Simulation summary

| Crystal | Space group | Case | Method | Remark | Result |
|---|---|---|---|---|---|
| BaWTeO5F2 | P21/c, monoclinic | chlorine-for-oxygen substitution (Cl_O), site 4e at 0.27 0.74 0.77, in the growth that favours it most | r²SCAN with HSE06 band edges | - | formation energy at the VBM for charge state +1 -1.17 eV; formation energy at the VBM for charge state 0 1.80 eV; formation energy at the VBM for charge state -1 6.23 eV |
| GaAlO3 | R32 | N on O's site, site 9e at 0.71 0 0.5 | r²SCAN with HSE06 band edges | further charges may be stable | ZPL energy for electron capture by the 0 charge state 3.41 eV; reorganisation energy λ for electron capture by a centre of charge 0 1.33 eV; ⟨ħω⟩ (e⁻ capture, initial q = 0) 68 meV; lower bound on the electron–phonon coupling strength (Huang–Rhys S) for electron capture at defect charge 0 19.7; classical electron capture barrier for charge state 0 0.81 eV; E_em (radiative e⁻ capture, initial charge 0) 2.08 eV |
| hR3-CaSi2 | - | dilute limit of Sn doping | DFT (r2SCAN) | it replaces Si; with a chemical potential of -0.07 eV for the replaced atom | impurity solution energy relative to its pure element 0.21 eV |
| MgPdSi | P21/c | (100) surface, ending in MgSi over Pd | DFT (r2SCAN) | - | E_surf 1.13 J m-2 |
| (10-10)-oriented intermetallic LaCu2 surface | P6/mmm, hexagonal | terminated by Cu over La | DFT (r2SCAN) | - | change in distance of the outermost Cu atoms from the slab midplane on relaxation -0.09 angstrom |
| CuGa2S4 | P-42m | (001) surface, ending in half a plane of Cu over 2 S | DFT (r2SCAN) | - | change in distance of the outermost Cu atoms from the slab midplane on relaxation -0.91 angstrom |
| Ta3Si2 | P4/mbm | (100) surface, ending in half a plane of Ta over Si | DFT (r2SCAN) | - | scalar surface stress ½ Tr f (positive if tensile) 2.7 N/m |
| distorted perovskite SrHfS3 | - | neutral vacant strontium site (Va_Sr), Sr-rich | DFT (r2SCAN) | - | formation energy 7.77 eV |
| KPt2S3 | R-3m | As on S's site, in the growth that favours it most | r²SCAN with HSE06 band edges | - | formation energy at the VBM for charge state +1 0.70 eV; formation energy at the VBM for charge state 0 1.29 eV; formation energy at the VBM for charge state -1 2.36 eV |
| MnCu4In | P63mc | (10-10) surface, ending in MnCuIn over 2 Cu | DFT (r2SCAN) | - | change in distance of the outermost Mn atoms from the slab midplane on relaxation -0.21 angstrom; change in distance of the outermost In atoms from the slab midplane on relaxation 0.01 angstrom; change in distance of the outermost Cu atoms from the slab midplane on relaxation -0.01 angstrom |
| (001)-oriented KDy(C2O4)(SO4)·H2O surface | P21/c, monoclinic | terminated by O over 2 H (out of DyH2), O, S, 2 O, O, Dy (out of DyH2) and O, from the bulk band edges | r²SCAN+rVV10 | 4f levels left out | ionisation energy 8.01 eV |
| SrSn0.875Zr0.125O3 | Pnma, orthorhombic | random solid solution | hybrid DFT (HSE06) | - | calculated VBM–CBM gap 4.16 eV |